Relaxed structures from a DFT study of interstitial H near the interface of Al2SiO5 on GaN(0001)

They can include metastable forms and reference structures, such as a clean host or a free molecule. Learned potentials proposed many of the starting structures, and made any amorphous part.

A periodic cell (Al30Ga75H5N75O76Si15, charge +1), relaxed in HSE06:
276
Lattice="11.4785 0 0 -0.4415 11.47 0 0.5053 -0.5656 23.5528" pbc="T T T"
N 3.587 0.919 0.035
N 7.235 8.598 0.045
N 0.467 1.661 0.069
N 2.697 3.96 0.085
N 8.071 5.547 0.077
N 10.284 7.842 0.071
N 0.994 10.132 0.056
N 9.382 10.87 0.085
Ga 8.457 0.724 0.49
Ga 5.386 1.492 0.487
Ga 7.569 3.729 0.543
Ga 3.638 7.528 0.52
Ga 10.682 3.004 0.637
Ga 4.508 4.511 0.573
Ga 1.415 5.288 0.616
Ga 9.872 5.996 0.598
Ga 6.693 6.82 0.62
Ga 5.852 9.831 0.553
Ga 2.817 10.551 0.591
Ga 2.244 2.192 0.678
Ga 0.585 8.327 0.657
Ga 8.933 9.077 0.71
Ga -0.332 11.377 0.72
N 8.466 0.686 2.476
N 5.399 1.441 2.472
N 7.596 3.733 2.514
N 4.51 4.49 2.55
N 3.621 7.551 2.522
N 5.851 9.877 2.523
N 2.293 2.189 2.605
N 10.684 2.977 2.587
N 1.424 5.281 2.572
N 9.822 6.026 2.559
N 6.722 6.803 2.581
N 0.561 8.326 2.603
N 8.941 9.094 2.628
N 2.756 10.611 2.569
N -0.346 11.372 2.65
Ga 4.091 9.324 3.147
Ga 6.712 0.182 3.161
Ga 3.649 0.931 3.17
Ga 0.529 1.71 3.224
Ga 8.907 2.464 3.166
Ga 5.833 3.223 3.154
Ga 2.752 3.991 3.183
Ga 11.14 4.762 3.203
Ga 8.042 5.516 3.171
Ga 4.947 6.278 3.16
Ga 1.895 7.041 3.202
Ga 10.257 7.802 3.199
Ga 7.153 8.585 3.194
Ga 1.003 10.108 3.231
Ga 9.334 10.891 3.199
N 6.713 0.176 5.131
N 3.638 0.942 5.134
N 8.922 2.456 5.129
N 5.834 3.224 5.119
N 2.746 3.974 5.148
N 8.042 5.513 5.134
N 4.947 6.28 5.126
N 1.888 7.029 5.15
N 10.241 7.808 5.147
N 4.091 9.328 5.117
N 9.339 10.883 5.148
N 0.539 1.71 5.175
N 11.142 4.755 5.155
N 7.157 8.584 5.153
N 0.986 10.108 5.241
Ga 11.52 -0.048 5.741
Ga 0.534 8.25 5.72
Ga 2.825 10.628 5.729
Ga 8.469 0.689 5.789
Ga 5.396 1.457 5.774
Ga 2.313 2.203 5.804
Ga 10.679 2.98 5.781
Ga 7.595 3.729 5.76
Ga 4.511 4.501 5.764
Ga 1.435 5.247 5.784
Ga 9.805 6.018 5.766
Ga 6.707 6.789 5.756
Ga 3.65 7.554 5.784
Ga 8.919 9.091 5.781
Ga 5.839 9.857 5.782
N 11.544 -0.088 7.747
N 8.497 0.679 7.742
N 5.372 1.453 7.727
N 10.696 2.964 7.736
N 7.598 3.722 7.716
N 4.498 4.503 7.72
N 1.436 5.259 7.735
N 9.826 6.027 7.712
N 6.702 6.79 7.71
N 3.642 7.561 7.736
N 0.549 8.278 7.7
N 8.933 9.092 7.74
N 5.82 9.862 7.742
N 2.78 10.612 7.732
N 2.302 2.186 7.782
Ga 0.982 10.087 7.8
Ga 6.713 0.192 8.341
Ga 8.045 5.523 8.301
Ga 7.152 8.57 8.349
Ga 3.638 0.918 8.421
Ga 0.523 1.694 8.4
Ga 8.932 2.468 8.377
Ga 5.819 3.243 8.36
Ga 2.753 3.993 8.393
Ga 11.15 4.751 8.351
Ga 4.945 6.27 8.393
Ga 1.898 7.033 8.381
Ga 10.255 7.809 8.354
Ga 4.073 9.313 8.436
Ga 9.339 10.859 8.432
H 1.077 10.505 9.863
N 8.075 5.548 10.225
N 6.703 0.23 10.262
N 8.947 2.492 10.338
N 5.812 3.269 10.307
N 11.167 4.759 10.3
N 1.888 7.062 10.311
N 10.317 7.825 10.29
N 7.149 8.563 10.286
N 3.633 0.899 10.398
N 0.494 1.681 10.365
N 2.734 3.998 10.362
N 4.936 6.255 10.352
N 4.066 9.305 10.393
N 9.309 10.868 10.412
Ga 9.829 6.042 10.846
N 0.989 10.221 10.836
Ga 5.406 1.478 10.939
Ga 2.279 2.2 10.905
Ga 7.597 3.799 10.857
Ga 6.718 6.774 10.884
Ga 5.861 9.879 10.889
Ga 8.42 0.722 10.975
Ga 10.695 3.018 10.982
Ga 1.429 5.298 10.965
Ga 0.577 8.296 10.981
Ga 8.906 9.021 11.001
Ga 4.494 4.505 11.052
Ga 3.639 7.514 11.109
Ga 11.413 -0.003 11.169
Ga 2.911 10.609 11.253
H 9.035 8.684 12.488
O 6.073 10.346 12.588
O 7.564 3.842 12.703
O 9.791 5.688 12.687
O 6.855 6.421 12.669
O 8.328 1.101 12.839
O 5.442 1.824 12.799
O 2.221 2.084 12.762
O 0.96 8.154 12.778
O 11.105 3.178 12.883
O 4.149 4.16 12.918
O 1.176 5.456 12.859
O 3.553 7.06 12.876
O 11.047 0.422 12.97
O 3.411 10.406 12.981
Al 7.096 2.281 13.421
Al 11.126 4.85 13.499
Al 8.197 5.443 13.507
Al 0.606 1.814 13.559
Al 3.857 2.243 13.622
Al 2.148 6.652 13.795
Al 9.462 0.218 13.933
O 8.142 10.106 14.039
Si 6.452 10.081 14.095
Si 0.561 8.815 14.203
Al 6.358 7.05 14.274
Si 4.277 4.769 14.448
O 1.354 10.197 14.435
Si 2.888 10.796 14.436
O 10.501 8.885 14.474
O 8.129 7.048 14.614
O 5.934 8.652 14.603
O 3.438 0.901 14.663
O 5.565 5.603 14.822
O 8.8 4.49 14.861
Al 8.843 8.642 14.865
O 7.109 2.419 15.09
O 4.089 3.259 15.14
O 2.957 5.52 15.103
O 1.169 7.543 15.094
O 6.458 -0.285 15.156
O 0.782 1.754 15.225
O 11.21 5.266 15.272
O 9.706 0.796 15.496
O 3.56 10.296 15.888
Si 9.783 4.776 16.037
Al 0.113 6.77 16.448
O 8.635 9.242 16.433
Al 1.086 0.857 16.605
Si 6.681 2.451 16.588
Al 5.627 -0.359 16.667
O 5.316 1.534 16.844
Al 3.644 2.422 16.767
O 10.119 3.402 16.88
O 0.793 10.609 16.889
Al 9.498 1.387 17.05
O 1.783 3.532 16.991
Al 2.79 5.063 16.98
O 9.706 6.135 16.956
O 6.614 3.902 17.232
O 2.707 1.009 17.334
O 1.475 6.199 17.433
O 11.181 8.178 17.395
Al 2.673 10.669 17.433
O 7.776 1.62 17.542
Al 0.246 3.264 17.721
O 3.898 6.624 17.706
O 4.022 3.906 17.752
O 6.715 6.788 17.753
Si 8.155 9.712 17.844
O 6.543 10.143 17.769
O 11.314 1.41 17.899
Si 0.411 9.447 17.975
O 9.373 -0.268 18.246
Al 8.438 6.745 18.234
O 2.038 9.078 18.21
O 4.232 10.832 18.238
Si 5.325 6.908 18.537
Al 2.423 7.344 18.461
Al 5.571 4.094 18.604
O 8.449 8.453 18.83
O 11.33 4.102 19.192
Al 5.455 10.069 19.228
O 11.258 10.215 19.209
Al 10.757 0.161 19.262
O 8.843 5.314 19.266
O 4.97 8.313 19.287
Al 7.541 1.731 19.4
O 9.171 2.543 19.448
O 6.201 2.823 19.647
O 5.381 5.593 19.561
Si 9.765 4.09 19.665
O 7.103 0.079 19.982
O 2.072 6.972 20.061
O 10.688 0.906 20.913
O 5.356 10.021 21.089
O 1.744 -0.375 21.322
O 7.667 1.984 21.344
O 1.422 2.565 21.315
O 10.116 3.818 21.294
O 2.325 4.726 21.31
O 9.395 7.299 21.312
O 4.612 2.62 21.418
O 6.35 7.492 21.356
O 2.929 9.045 21.384
O 8.042 9.845 21.357
Al 9.438 2.145 21.537
Si 6.241 2.939 21.51
O 6.693 4.481 21.507
Al 5.663 5.873 21.509
O 0.3 6.03 21.482
Si 2.409 6.354 21.5
O 4.045 6.679 21.518
Al 4.609 8.434 21.53
O 0.233 8.649 21.469
Si 6.76 10.793 21.485
Al 0.463 4.23 21.557
Al 7.93 8.128 21.697
Al 0.833 0.991 21.765
Al 3.052 3.207 21.791
Si 1.52 9.59 21.83
Si 10.879 7.315 21.866
H 4.041 0.348 22.57
H 8.53 4.992 22.612
H 9.896 10.229 22.62
N 7.181 -0.345 23.256
N 9.464 1.93 23.432
N 6.315 2.687 23.418
N 2.312 6.519 23.378
N 11.69 4.166 23.507
N 5.475 5.71 23.534
N 4.63 8.737 23.504

A periodic cell (Al30Ga75H5N75O76Si15, net moment 1 μB), relaxed in HSE06:
276
Lattice="11.4785 0 0 -0.4415 11.47 0 0.5053 -0.5656 23.5528" pbc="T T T"
N 3.595 0.922 0.024
N 7.241 8.597 0.04
N 1 10.132 0.041
N 0.474 1.663 0.059
N 2.704 3.962 0.081
N 8.078 5.546 0.075
N 10.288 7.84 0.058
N 9.384 10.87 0.073
Ga 8.463 0.723 0.498
Ga 5.391 1.493 0.49
Ga 3.645 7.529 0.525
Ga 10.691 3.002 0.643
Ga 7.576 3.73 0.551
Ga 4.515 4.511 0.577
Ga 1.421 5.287 0.62
Ga 9.878 5.997 0.601
Ga 6.701 6.82 0.624
Ga 0.59 8.326 0.647
Ga 5.857 9.828 0.556
Ga 2.825 10.553 0.581
Ga 2.251 2.191 0.678
Ga 8.94 9.077 0.707
Ga -0.328 11.377 0.708
N 8.471 0.686 2.475
N 5.406 1.442 2.468
N 7.601 3.734 2.517
N 4.515 4.491 2.549
N 3.626 7.55 2.515
N 5.858 9.876 2.519
N 2.767 10.612 2.543
N 2.299 2.189 2.598
N 10.69 2.978 2.585
N 1.43 5.281 2.569
N 9.828 6.026 2.557
N 6.728 6.803 2.58
N 0.567 8.321 2.578
N 8.947 9.093 2.62
N -0.344 11.375 2.624
Ga 6.717 0.182 3.166
Ga 3.652 0.926 3.173
Ga 0.535 1.703 3.227
Ga 8.915 2.462 3.172
Ga 5.837 3.222 3.162
Ga 2.756 3.989 3.19
Ga 11.146 4.762 3.211
Ga 8.05 5.518 3.178
Ga 4.951 6.28 3.167
Ga 1.897 7.046 3.205
Ga 10.268 7.805 3.202
Ga 7.161 8.587 3.2
Ga 4.092 9.326 3.151
Ga 1.009 10.108 3.209
Ga 9.346 10.89 3.201
N 6.719 0.176 5.13
N 3.64 0.939 5.124
N 8.929 2.455 5.13
N 5.839 3.222 5.122
N 8.052 5.514 5.137
N 4.952 6.281 5.128
N 1.89 7.037 5.143
N 10.252 7.814 5.141
N 4.091 9.329 5.109
N 9.35 10.88 5.139
N 0.546 1.704 5.166
N 2.749 3.977 5.151
N 11.148 4.754 5.158
N 7.162 8.586 5.155
N 0.993 10.11 5.158
Ga 0.552 8.298 5.736
Ga 2.789 10.617 5.741
Ga 11.557 -0.079 5.755
Ga 8.484 0.681 5.79
Ga 5.392 1.449 5.778
Ga 2.315 2.197 5.805
Ga 10.693 2.971 5.786
Ga 7.602 3.728 5.764
Ga 4.514 4.501 5.768
Ga 1.44 5.26 5.791
Ga 9.819 6.03 5.773
Ga 6.713 6.791 5.76
Ga 3.648 7.56 5.788
Ga 8.931 9.093 5.784
Ga 5.833 9.857 5.785
N 11.538 -0.08 7.699
N 8.497 0.678 7.743
N 5.375 1.455 7.73
N 10.702 2.966 7.74
N 7.602 3.724 7.719
N 4.502 4.503 7.723
N 1.443 5.261 7.742
N 9.831 6.031 7.719
N 6.705 6.789 7.712
N 3.642 7.561 7.742
N 0.555 8.277 7.663
N 8.942 9.09 7.744
N 5.826 9.858 7.744
N 2.798 10.614 7.684
N 2.305 2.183 7.783
Ga 0.991 10.091 8.167
Ga 6.715 0.19 8.338
Ga 8.053 5.526 8.301
Ga 7.163 8.573 8.346
Ga 3.632 0.892 8.412
Ga 0.522 1.667 8.393
Ga 8.938 2.465 8.373
Ga 5.821 3.24 8.358
Ga 2.753 3.987 8.39
Ga 11.156 4.751 8.35
Ga 4.944 6.275 8.392
Ga 1.882 7.054 8.383
Ga 10.289 7.821 8.356
Ga 4.058 9.33 8.43
Ga 9.367 10.866 8.421
H 1.03 10.319 10.084
N 8.078 5.547 10.229
N 6.704 0.228 10.263
N 8.947 2.489 10.339
N 5.815 3.267 10.308
N 11.17 4.754 10.304
N 1.883 7.065 10.328
N 10.332 7.824 10.307
N 7.156 8.561 10.284
N 3.634 0.888 10.403
N 0.491 1.669 10.371
N 2.737 3.987 10.362
N 4.939 6.254 10.354
N 4.061 9.31 10.403
N 9.319 10.872 10.415
Ga 9.835 6.041 10.842
Ga 5.401 1.475 10.932
Ga 2.277 2.185 10.901
Ga 7.6 3.796 10.853
Ga 6.722 6.775 10.88
Ga 5.861 9.876 10.879
Ga 8.423 0.716 10.973
Ga 10.699 3.01 10.976
Ga 4.494 4.502 11.045
Ga 1.436 5.29 10.962
Ga 8.915 9.026 10.998
Ga 3.641 7.513 11.109
Ga 0.582 8.292 11.058
N 0.983 10.211 11.13
Ga 11.418 -0.012 11.21
Ga 2.91 10.609 11.298
H 9.034 8.707 12.494
O 6.127 10.318 12.58
O 7.562 3.846 12.702
O 9.797 5.687 12.693
O 6.861 6.428 12.669
O 8.312 1.104 12.843
O 5.433 1.823 12.799
O 2.216 2.083 12.768
O 11.095 3.175 12.889
O 4.152 4.16 12.916
O 1.2 5.412 12.866
O 3.56 7.053 12.882
O 0.965 8.031 12.863
O 11.018 0.446 13.001
O 3.493 10.431 13.017
Al 7.084 2.286 13.416
Al 11.136 4.846 13.491
Al 8.199 5.446 13.502
Al 0.598 1.818 13.565
Al 3.85 2.244 13.623
Al 2.132 6.662 13.784
Al 9.447 0.238 13.946
Si 6.459 10.079 14.099
O 8.15 10.116 14.071
Si 0.581 8.79 14.248
Al 6.361 7.055 14.272
Si 4.274 4.777 14.441
O 1.39 10.171 14.422
Si 2.913 10.801 14.449
O 10.52 8.885 14.504
O 8.134 7.057 14.615
O 5.937 8.655 14.619
O 3.425 0.911 14.686
O 5.564 5.609 14.82
O 8.775 4.499 14.874
Al 8.855 8.648 14.872
O 7.095 2.42 15.087
O 4.088 3.266 15.139
O 2.957 5.524 15.107
O 6.449 -0.283 15.152
O 0.774 1.748 15.235
O 1.19 7.541 15.166
O 11.205 5.261 15.271
O 9.69 0.805 15.515
O 3.569 10.302 15.908
Si 9.777 4.777 16.031
Al 0.114 6.758 16.477
O 8.654 9.227 16.453
Al 1.076 0.833 16.602
Si 6.665 2.451 16.584
Al 5.628 -0.355 16.671
O 5.3 1.534 16.843
Al 3.618 2.419 16.757
O 10.117 3.397 16.868
O 0.789 10.583 16.879
O 1.796 3.52 16.969
Al 2.798 5.061 16.971
O 9.713 6.131 16.961
Al 9.489 1.415 17.06
O 6.606 3.9 17.231
O 2.691 0.998 17.346
O 11.186 8.153 17.449
Al 2.677 10.667 17.446
O 7.758 1.616 17.538
O 1.476 6.174 17.456
Al 0.255 3.255 17.694
O 3.901 6.625 17.705
O 4.015 3.9 17.756
O 6.722 6.785 17.755
O 6.547 10.143 17.77
O 11.315 1.406 17.895
Si 8.159 9.711 17.853
Si 0.415 9.44 17.988
Al 8.444 6.744 18.24
O 2.044 9.076 18.222
O 9.367 -0.268 18.26
O 4.237 10.838 18.25
Si 5.33 6.905 18.535
Al 2.423 7.335 18.465
Al 5.565 4.088 18.604
O 8.443 8.452 18.843
O 11.336 4.095 19.161
Al 5.461 10.068 19.23
O 11.265 10.229 19.209
Al 10.755 0.17 19.261
O 8.851 5.306 19.263
O 4.977 8.312 19.283
Al 7.545 1.731 19.397
O 9.181 2.535 19.413
O 6.206 2.823 19.648
Si 9.777 4.078 19.646
O 5.383 5.59 19.558
O 7.104 0.084 19.988
O 2.076 6.972 20.068
O 10.692 0.909 20.912
O 5.365 10.018 21.087
O 1.748 -0.376 21.311
O 7.684 1.996 21.335
O 1.432 2.565 21.307
O 10.13 3.802 21.275
O 2.331 4.725 21.307
O 9.398 7.303 21.301
O 6.358 7.492 21.349
O 4.62 2.626 21.416
O 2.939 9.05 21.372
O 8.048 9.847 21.354
Si 6.251 2.943 21.511
O 6.705 4.484 21.502
Al 5.673 5.874 21.512
O 0.288 6.019 21.469
Si 2.425 6.351 21.503
O 4.057 6.678 21.511
Al 4.616 8.434 21.531
O 0.244 8.641 21.455
Si 6.766 10.793 21.487
Al 9.449 2.141 21.55
Al 0.469 4.228 21.564
Al 7.935 8.13 21.694
Al 0.843 0.992 21.759
Al 3.059 3.208 21.79
Si 1.527 9.588 21.82
Si 10.882 7.31 21.856
H 4.051 0.358 22.558
H 8.534 4.989 22.61
H 9.889 10.231 22.608
N 7.187 -0.343 23.253
N 9.471 1.93 23.437
N 6.324 2.688 23.413
N 2.319 6.516 23.367
N 11.696 4.164 23.504
N 5.482 5.71 23.53
N 4.638 8.735 23.495

A periodic cell (Al30Ga75H5N75O76Si15, net moment 1 μB), relaxed in HSE06:
276
Lattice="11.4785 0 0 -0.4415 11.47 0 0.5053 -0.5656 23.5528" pbc="T T T"
N 3.598 0.91 0.029
N 7.246 8.589 0.046
N 1.001 10.119 0.045
N 0.48 1.648 0.065
N 2.705 3.947 0.085
N 8.084 5.532 0.077
N 10.29 7.826 0.061
N 9.39 10.855 0.081
Ga 8.466 0.698 0.515
Ga 5.395 1.483 0.491
Ga 3.645 7.518 0.529
Ga 7.579 3.72 0.564
Ga 4.52 4.497 0.57
Ga 1.419 5.275 0.615
Ga 9.885 5.983 0.603
Ga 6.706 6.808 0.623
Ga 5.857 9.814 0.56
Ga 2.826 10.54 0.59
Ga 2.255 2.177 0.688
Ga 10.706 2.988 0.659
Ga 0.591 8.313 0.652
Ga 8.947 9.062 0.72
Ga -0.323 11.363 0.72
N 8.486 0.665 2.49
N 5.414 1.427 2.471
N 7.611 3.719 2.523
N 4.525 4.473 2.543
N 3.632 7.536 2.522
N 5.866 9.861 2.523
N 2.305 2.169 2.61
N 10.706 2.957 2.599
N 1.438 5.267 2.568
N 9.841 6.013 2.562
N 6.739 6.788 2.578
N 0.577 8.309 2.584
N 8.963 9.08 2.634
N 2.773 10.596 2.551
N -0.331 11.357 2.635
Ga 6.728 0.166 3.169
Ga 3.661 0.906 3.185
Ga 8.926 2.446 3.178
Ga 5.846 3.207 3.163
Ga 2.765 3.973 3.186
Ga 11.158 4.745 3.215
Ga 8.062 5.505 3.18
Ga 4.962 6.263 3.162
Ga 1.902 7.032 3.215
Ga 10.287 7.791 3.22
Ga 7.174 8.572 3.2
Ga 4.099 9.313 3.161
Ga 1.02 10.092 3.231
Ga 9.368 10.875 3.229
Ga 0.545 1.677 3.255
N 6.74 0.161 5.129
N 3.653 0.912 5.139
N 8.942 2.44 5.133
N 5.853 3.205 5.121
N 2.762 3.954 5.146
N 8.069 5.499 5.136
N 4.97 6.259 5.121
N 4.106 9.317 5.12
N 0.554 1.666 5.2
N 11.161 4.731 5.159
N 1.898 7.022 5.157
N 10.284 7.801 5.163
N 7.185 8.569 5.151
N 1.013 10.091 5.18
N 9.387 10.87 5.174
Ga 11.596 -0.12 5.836
Ga 8.502 0.668 5.797
Ga 5.41 1.431 5.774
Ga 2.327 2.176 5.812
Ga 10.704 2.95 5.793
Ga 7.616 3.713 5.764
Ga 4.527 4.481 5.765
Ga 1.454 5.236 5.785
Ga 9.837 6.012 5.772
Ga 6.729 6.776 5.757
Ga 3.668 7.538 5.778
Ga 0.58 8.295 5.79
Ga 8.952 9.078 5.792
Ga 5.858 9.841 5.777
Ga 2.799 10.592 5.78
N 8.517 0.671 7.747
N 5.395 1.438 7.722
N 10.709 2.946 7.745
N 7.616 3.712 7.718
N 4.514 4.478 7.718
N 1.458 5.224 7.73
N 9.851 6.017 7.715
N 6.728 6.775 7.707
N 3.675 7.529 7.724
N 0.601 8.285 7.728
N 8.969 9.082 7.747
N 5.871 9.844 7.727
N 2.822 10.583 7.726
N 11.606 -0.146 7.813
N 2.311 2.157 7.786
Ga 6.732 0.175 8.338
Ga 8.071 5.514 8.298
Ga 10.308 7.806 8.347
Ga 7.196 8.556 8.348
Ga 3.654 0.883 8.402
Ga 0.525 1.657 8.419
Ga 8.945 2.456 8.385
Ga 5.837 3.222 8.355
Ga 2.768 3.955 8.393
Ga 11.171 4.735 8.351
Ga 4.971 6.246 8.386
Ga 1.926 7.001 8.367
Ga 4.123 9.29 8.404
Ga 1.073 10.058 8.354
Ga 9.371 10.857 8.448
N 8.092 5.54 10.224
N 6.674 0.217 10.262
N 5.823 3.242 10.302
N 11.175 4.772 10.302
N 4.977 6.208 10.344
N 1.966 6.941 10.3
N 10.352 7.822 10.29
N 7.214 8.538 10.283
N 1.359 9.854 10.268
N 3.625 0.867 10.384
N 0.45 1.714 10.383
N 8.935 2.497 10.354
N 2.753 3.929 10.362
N 4.203 9.222 10.354
N 9.213 10.892 10.423
Ga 9.839 6.056 10.838
H 0.695 10.486 10.752
Ga 5.376 1.46 10.932
Ga 2.254 2.139 10.912
Ga 7.593 3.803 10.855
Ga 6.742 6.767 10.876
Ga 0.659 8.188 10.912
Ga 5.935 9.846 10.881
Ga 8.356 0.745 10.994
Ga 10.677 3.055 10.989
Ga 4.503 4.47 11.034
Ga 1.462 5.229 10.965
Ga 8.956 9.026 11.015
Ga 3.69 7.471 11.086
Ga 2.995 10.51 11.098
Ga 11.224 0.106 11.298
H 9.035 8.692 12.506
O 6.034 10.306 12.597
O 7.531 3.885 12.703
O 9.781 5.739 12.691
O 6.858 6.463 12.673
O 0.978 8.184 12.736
O 5.386 1.851 12.786
O 2.165 2.141 12.776
O 8.219 1.129 12.862
O 11.081 3.256 12.893
O 4.136 4.181 12.913
O 1.193 5.485 12.858
O 3.592 7.081 12.875
O 3.322 10.402 12.896
O 10.879 0.591 13.085
Al 7.019 2.335 13.414
Al 11.128 4.921 13.489
Al 8.189 5.478 13.509
Al 0.552 1.893 13.593
Al 3.806 2.272 13.61
Al 2.173 6.689 13.773
Al 9.343 0.32 14.026
Si 6.432 10.091 14.105
O 8.12 10.149 14.065
Si 0.546 8.83 14.156
Al 6.343 7.074 14.277
Si 4.272 4.787 14.44
O 1.302 10.23 14.407
Si 2.847 10.806 14.364
O 10.493 8.835 14.471
O 3.408 0.903 14.613
O 8.111 7.08 14.634
O 5.927 8.671 14.654
O 5.567 5.61 14.817
O 8.79 4.518 14.862
Al 8.832 8.676 14.877
O 6.434 -0.254 15.145
O 7.044 2.462 15.082
O 4.052 3.28 15.136
O 2.966 5.558 15.102
O 1.187 7.578 15.066
O 0.754 1.815 15.26
O 11.203 5.316 15.267
O 9.632 0.866 15.594
O 3.525 10.309 15.834
Si 9.777 4.815 16.03
Al 0.128 6.806 16.417
O 8.667 9.307 16.445
Al 5.592 -0.332 16.644
Al 1.042 0.843 16.591
Si 6.624 2.462 16.583
O 5.252 1.555 16.831
Al 3.579 2.46 16.77
O 10.135 3.445 16.872
O 0.766 10.598 16.867
O 1.816 3.559 16.975
Al 2.812 5.104 16.972
O 9.689 6.162 16.954
Al 9.459 1.496 17.143
O 6.6 3.909 17.238
O 2.67 1.011 17.309
O 1.479 6.224 17.416
O 11.177 8.177 17.405
Al 2.649 10.672 17.384
O 7.692 1.599 17.53
Al 0.273 3.273 17.689
O 3.897 6.637 17.709
O 4.019 3.928 17.765
O 6.716 6.79 17.766
O 6.536 10.151 17.778
O 11.325 1.426 17.908
Si 8.153 9.74 17.858
Si 0.397 9.454 17.973
Al 8.443 6.746 18.24
O 2.027 9.09 18.205
O 4.209 10.823 18.204
O 9.339 -0.238 18.309
Si 5.325 6.912 18.545
Al 2.416 7.358 18.464
Al 5.567 4.099 18.614
O 8.447 8.46 18.822
O 11.356 4.092 19.175
Al 5.433 10.076 19.216
O 11.249 10.234 19.202
Al 10.753 0.185 19.266
O 9.195 2.521 19.27
O 8.86 5.295 19.254
O 4.959 8.316 19.291
Al 7.547 1.73 19.387
Si 9.778 4.052 19.613
O 5.38 5.598 19.568
O 6.215 2.833 19.655
O 7.069 0.103 20.006
O 2.071 6.957 20.061
O 10.691 0.912 20.927
O 5.345 10.017 21.084
O 10.116 3.755 21.245
O 1.744 -0.392 21.313
O 7.73 2.03 21.305
O 1.441 2.55 21.304
O 2.328 4.716 21.305
O 9.392 7.3 21.302
O 8.034 9.841 21.345
O 4.632 2.642 21.418
O 6.353 7.494 21.354
O 2.93 9.03 21.374
Si 6.267 2.951 21.501
Al 0.464 4.211 21.535
O 6.717 4.493 21.507
Al 5.673 5.873 21.516
O 0.272 6.001 21.464
Si 2.425 6.343 21.498
O 4.055 6.67 21.512
Al 4.612 8.428 21.528
O 0.239 8.628 21.457
Si 6.75 10.783 21.484
Al 9.467 2.117 21.614
Al 7.932 8.128 21.699
Al 0.851 0.981 21.765
Al 3.063 3.202 21.792
Si 1.522 9.573 21.825
Si 10.876 7.296 21.857
H 4.051 0.343 22.564
H 8.537 4.972 22.612
H 9.897 10.215 22.616
N 7.189 -0.353 23.254
N 6.337 2.675 23.404
N 2.317 6.504 23.366
N 9.476 1.911 23.475
N 11.693 4.145 23.493
N 5.483 5.701 23.532
N 4.637 8.725 23.497
